DFT results

We ran DFT-HSE06 on Li2CuVO4 [#31] and found that its calculated least direct gap is 2.88 eV.

When In6As2Se5S [#8] is calculated with DFT-HSE06, the calculated least direct gap is 1.41 eV and the calculated band gap with spin-orbit coupling is 1.34 eV.